First-principles data

Q: What does r2SCAN + T-matrix and Boltzmann transport give for a Mg_Ga center in IGZO (R3m, #160) (single-mode RTA at T = 300 K, ordered approximant, net defect charge -1 e, 1×10²⁶ defects/m³, e-ph scattering omitted) (remark: this method missed its lab check on dopants that give free carriers; the defect's scattering is probably a little low; the real, disordered material conducts heat much less well)?
A: The MFP below which phonons contribute 50% of the lattice thermal conductivity is 160 nm.